According to AM05, InNbO4 [P2/c] (-2% biaxial strain in the (001) plane) (remark: doubtful) has a harmonic mean of the directional hole effective masses of 1.954 m_e. According to DFT-HSE06, double perovskite Ba2MgMoO6 (remark: doubtful: two programs disagree under PBEsol) has a harmonic mean of the directional hole effective masses of 1.751 m_e. According to DFT-PBEsol, orthorhombic Ba2In2O5 (under biaxial strain of +1% in the (001) plane) (remark: doubtful) has a harmonic mean of the directional hole effective masses of 0.720 m_e. At the DFT-r2SCAN level, Na2LaSbTe3S [Pm, #6] shows a harmonic mean of the directional hole effective masses of 0.494 m_e. At the DFT (LDA) level, Sr2CdZnO2S2 [P3m1] shows a harmonic mean of the directional hole effective masses of 0.559 m_e. According to DFT-r2SCAN, La2ScInO6 [C2/m, #12] (remark: doubtful) has a harmonic mean of the directional hole effective masses of 1.364 m_e. At the HSE06+D3 level, C8H10 [P21/c] (remark: doubtful) shows a harmonic mean of the directional hole effective masses of 6.519 m_e. According to AK13, ordered Mg0.8Zn0.2S [R3m, #160] (uniaxial [11-20] strain of +0.75%) has a harmonic mean of the directional hole effective masses of 0.859 m_e. At the optB88-vdW level, VNbO5 [P4/nmm] (+1.5% uniaxial strain along [100]) shows a harmonic mean of the directional hole effective masses of 2.253 m_e, a strain energy per atom of 1.268 meV atom⁻¹ and a uniaxial stress σ (positive in tension) of 2.055 GPa. At the DFT-r2SCAN level, Al4SiO8 [C2/m, #12] (under biaxial strain of -2.4% in the (001) plane) shows a harmonic mean of the directional hole effective masses of 4.960 m_e, a strain energy per atom of 15.10 meV atom⁻¹ and a mean in-plane normal stress in the tension-positive convention of -10.15 GPa. At the DFT-r2SCAN level, In3AlP3As [Cm, #8] (under biaxial strain of +1.2% in the (010) plane) shows a harmonic mean of the directional hole effective masses of 0.204 m_e, a strain energy per atom of 3.136 meV atom⁻¹ and a mean in-plane normal stress in the tension-positive convention of 1.663 GPa. At the vdW-DF-C09 level, Al5B2P2As5 [R3m, #160] shows a harmonic mean of the directional hole effective masses of 0.288 m_e. At the GLLB-SC level, Al5GaP5As [Pmm2, #25] shows a harmonic mean of the directional hole effective masses of 0.360 m_e. At the HSE06+D3 level, C3H2F6O4S2 [P21] (at 4 GPa) (remark: doubtful) shows a harmonic mean of the directional hole effective masses of 6.707 m_e. According to DFT-PBEsol, BaSrCaPbSe4 [P-1, #2] (P-1 configuration) (remark: doubtful: it relaxed to a cell whose proportions differ from the given one's by over 8%) has a harmonic mean of the directional hole effective masses of 0.601 m_e and a relative energy E_rel (reference: P2/m ordering) of -11.61 meV atom⁻¹. At the DFT-r2SCAN level, AlGaP2Te4Se4 [P1, #1] (remark: doubtful) shows a harmonic mean of the directional hole effective masses of 0.531 m_e. At the MS-PBEl level, ZnSnSSe [P63mc] shows a harmonic mean of the directional hole effective masses of 0.621 m_e. According to PBEsol+SOC, MgNa2SnSe4 [I-4, #82] has a harmonic mean of the directional hole effective masses of 0.520 m_e. At the vdW-DF3-opt2 level, corundum-type In2O3 [R-3c] (remark: doubtful) shows a harmonic mean of the directional hole effective masses of 1.652 m_e. According to rVV10+SOC, SrPb2Te3 [P-3m1, #164] (with the lattice vectors of SrSn2Te3) has a harmonic mean of the directional hole effective masses of 0.102 m_e, a Voigt–Reuss–Hill shear modulus of 22.40 GPa, an E_VRH of 57.35 GPa, a C11 of 71.69 GPa and a C12 of 22.24 GPa. At the DFT-PBEsol level, Ca2Sn4Se3S3 [P2/m, #10] (remark: doubtful: the gap is so narrow that the bands may be inverted) shows a harmonic mean of the directional hole effective masses of 0.150 m_e. According to r2SCAN+D4, C2H6Hg2O6S2 [C2/c] (remark: doubtful) has a harmonic mean of the directional hole effective masses of 1.213 m_e. At the DFT-HSE06 level, β-Ge3N4 [P63/m, #176] (+2.4% [1-100]/[11-20] shear strain) (remark: doubtful: two programs disagree under PBEsol) shows a harmonic mean of the directional hole effective masses of 6.735 m_e. According to r2SCAN+D3(BJ), AgBC4PN3 [R3m] (-1.2% uniaxial strain along [11-20]) (remark: doubtful) has a harmonic mean of the directional hole effective masses of 2.217 m_e.